{"compound": "CaCu2Sn2", "space_group": "I4/mmm, no. 139", "method": "SevenNet-0 (machine-learned potential)", "total energy with respect to the C2/m structure [meV per atom]": 55.44}
{"compound": "Ge6TeSe3S2", "space_group": "P1, no. 1", "system": "under biaxial strain of -2% in the (001) plane", "method": "DFT-PBEsol", "cell length a [Å]": 6.642, "cell parameter along the b axis [Å]": 6.670, "unit cell dimension c [Å]": 6.872, "calculated density [g/cm3]": 5.611, "mean NN distance [Å]": 2.558, "minimum first-shell coordination distance d_min of Ge [Å]": 2.464}
{"compound": "InSnBi", "space_group": "P-43m", "system": "on the lattice of AuSnBi", "method": "TM", "remark": "doubtful", "near-Fermi-level density of states (DOS, window half-width ≈ 0.4 eV) [states/eV per atom]": 0.506}
{"compound": "Si3GeC2", "space_group": "Cmc21", "system": "+1% uniaxial strain along [100]", "method": "GLLB-SC", "calculated direct band gap [eV]": 2.249}
{"compound": "ordered MgS0.25Te0.75", "space_group": "R3m, no. 160", "method": "DFT (LDA)", "remark": "without LO-TO splitting", "highest Γ-point phonon frequency [cm-1]": 369}
{"compound": "Cs4BeAs2", "space_group": "R-3m", "method": "LAK", "ΔHf [eV/atom]": -0.52}
{"compound": "Ti8Cr", "space_group": "I4/mmm, no. 139", "method": "PET-OMat-S (machine-learned potential)", "remark": "without LO-TO splitting", "highest Γ-point phonon frequency [cm-1]": 240}
{"compound": "Cr4Co2CAs", "space_group": "P-3m1, no. 164", "method": "PET-OMat-S (machine-learned potential)", "K0 [GPa]": 195}
{"compound": "rhombohedral graphite (C)", "space_group": "R-3m", "system": "-0.5% uniaxial strain along [11-20]", "method": "r2SCAN+rVV10", "unit cell dimension c [Å]": 10.02, "calculated density [g/cm3]": 2.293, "mean NN distance [Å]": 1.414, "minimum first-shell coordination distance d_min of C [Å]": 1.414, "longest C bond length in the first coordination shell [Å]": 1.419, "mean transverse normal strain [%]": 0.017, "observed": "unstrained C (graphite, P63/mmc): density 2.25 g/cm³ (fibre); unstrained C (graphite, rhombohedral (β), R-3m): a = 2.46, c = 10.1 Å"}
{"compound": "Ru4NiAl5", "space_group": "C2/m, no. 12", "system": "in the Ru4NiSi5 lattice", "method": "DFT-PBEsol", "K0 [GPa]": 270}
{"compound": "Nb6FeRh", "space_group": "Pm-3, no. 200", "method": "DFT (r2SCAN)", "average volume per atom [Å3/atom]": 16.6}
{"compound": "V3Se4", "space_group": "P-1", "system": "+1.5% uniaxial strain along [001], other dimensions held", "method": "PBEsol+DMFT", "largest paramagnetic-state d-shell local moment at long times [Bohr magnetons]": 2.161, "maximum equal-time d-shell moment [Bohr magnetons]": 2.582}
{"compound": "NbSeSH", "space_group": "R3m, no. 160", "system": "uniaxially strained by -3% along [11-20]", "method": "HSE06+D3", "mean transverse normal strain [%]": 0.575}
{"compound": "In3Ga3PAs5", "space_group": "R3", "method": "MACE-MPA-0 (machine-learned potential)", "remark": "without LO-TO splitting", "highest Γ-point phonon frequency [cm-1]": 295}
{"compound": "Cd6S2SeTe3", "space_group": "P3m1, no. 156", "system": "uniaxially strained by +1% along [0001]", "method": "DFT-PBEsol", "average volume per atom [Å3/atom]": 30.0}
{"compound": "Al5PAs4", "space_group": "R-3m", "method": "PET-MAD-S 1.6 (machine-learned potential)", "average volume per atom [Å3/atom]": 17.9}
{"compound": "SnPd3Te6", "space_group": "R3m", "method": "DFT (r2SCAN)", "near-Fermi-level density of states (DOS, window half-width ≈ 0.2 eV) [states/eV per atom]": 0.461}
{"compound": "Sr3Mg2Ag2Bi4", "space_group": "P-3m1, no. 164", "system": "under biaxial strain of +1.2% in the (0001) plane", "method": "DFT (r2SCAN)", "average volume per atom [Å3/atom]": 31.7}
{"compound": "Ti2NbTe4", "space_group": "C2/m, no. 12", "system": "under biaxial strain of +2.25% in the (001) plane", "method": "PET-OMat-S (machine-learned potential)", "average volume per atom [Å3/atom]": 25.3}
{"compound": "Fe2S3", "space_group": "P-31c, no. 163", "method": "DFT (LDA)", "total magnetic moment per atom [μB/atom]": 0.00}
{"compound": "BaOsSbO6", "space_group": "P312", "method": "DFT (r2SCAN)", "onset energy of strong light absorption (abs. coeff. 10/μm) [eV]": 3.060, "optical reflectance for 589 nm light [%]": 14.81, "589 nm refractive index": 2.251, "589 nm extinction coefficient": 0.000, "193 nm refractive index": 2.473, "193 nm extinction coefficient": 0.847}
{"compound": "TaCoNiGa", "space_group": "P-42m, no. 111", "method": "DFT (r2SCAN)", "total magnetic moment per atom [μB/atom]": 0.34}
{"compound": "Nb2TaV2Al", "space_group": "C2/m", "method": "DFT-PBEsol", "near-Fermi-level density of states (DOS, window half-width ≈ 0.2 eV) [states/eV per atom]": 0.939}
{"compound": "Cu5PO4Te", "space_group": "P4/nmm, no. 129", "method": "DFT (r2SCAN)", "hole effective mass mh* harmonically averaged over directions [m_e]": 0.705}